First-principles data

ωB97X-D3(BJ) run on gaseous CNMe⁺, doublet, cation of: methyl isocyanide finished: Hirshfeld charge on the C atom that bears no H = 0.50 e, Hirshfeld charge on the N atom = 0.07 e, Hirshfeld charge on the CH3 group = 0.43 e, Hirshfeld spin population on the C atom that bears no H = 1.06, Hirshfeld spin population on the N atom = -0.04, Hirshfeld spin population on the CH3 group = -0.01
r²SCAN run on amorphous In-Zn oxide (In:Zn = 1:1), In atom (bonded to 6 O at 2.09 to 2.26 Å), defect-free, quenched sample 2 (remark: such values missed their lab check, which had only other elements; a learned potential made the glass) finished: quadrupole coupling C_Q of ¹¹⁵In = 141 MHz, field-gradient asymmetry η = 0.85
transition-state theory on r²SCAN+rVV10 run on densified a-SiO2, reaction Si-O + HF → Si-F + H-O of one molecule with one Si-O bond, at one 1.63 Å bond picked as typical, with the attacked Si bonded to 4 O, and the leaving O to 2 Si at an angle of 131° to the bond (remark: not checked against measurements; the glass is a bond-switching model; the highest of 2 saddles; no tunnelling or back reaction) finished: log10 of the prefactor in s⁻¹ (including the zero-point term, 25 °C) = 13.6, log10 of the rate constant in s⁻¹ (once the molecule is beside the bond, 400 °C) = 2.2, log10 of the rate per bond in s⁻¹ (in equilibrium with the gas at 1 bar, 400 °C) = -2.1, log10 of the prefactor in s⁻¹ (including the zero-point term, 400 °C) = 12.8, log10 of the rate constant in s⁻¹ (once the molecule is beside the bond, 900 °C) = 6.5, log10 of the rate per bond in s⁻¹ (in equilibrium with the gas at 1 bar, 900 °C) = 1.2
r²SCAN+rVV10 run on a stack of WS2, MoS2 and WS2 (bottom to top) in AbA CaC AcA stacking, sites lettered from the bottom, anions in capitals, strained to a common lattice (remark: not checked against measurements) finished: theoretical band gap = 1.12 eV
r²SCAN+rVV10//rev-vdW-DF2 run on CH2(a) → CH(a) + H(a) on the (110) face of CsCl-prototype RuSi terminated by both Ru and Si (remark: not checked against measurements) finished: reaction energy (each species adsorbed separately) = 0.11 eV
ωB97X-D3(BJ) run on the gas-phase insertion BBr3 + SiCl2 → BBr2SiBrCl2 finished: B-Br distance (broken bond, in the product) = 3.35 Å, B-Br Mayer bond order (broken bond, in the product) = 0.04, B-Si distance (new bond in the product) = 2.00 Å, B-Si Mayer bond order (new bond in the product) = 0.91, Si-Br distance (new bond in the product) = 2.20 Å, Si-Br Mayer bond order (new bond in the product) = 1.20
rev-vdW-DF2 run on *CCH2CH2CHCCH2CHC + *O → *CCH2CH2CCCH2CHC + *OH on Ir(211) (remark: this method missed its lab check) finished: activation barrier from the separately adsorbed reactants = 1.38 eV
ωB97M-V//r²SCAN+rVV10 run on a-HfO2 with an areal fluorine density of 6.7×10¹⁴ cm⁻², reaction Hf(NMe2)3* + F* + HNMe2(g) → Hf(NMe2)4* + HF(g) at a top Hf atom (originally bonded to 5 F and 1 O), 1.19 nm² cell (remark: not checked against measurements; a state may be metastable; one patch of a glass that a learned potential made; the surface is metastable, as it has a lower form) finished: reaction energy of the ligand's uptake = 2.35 eV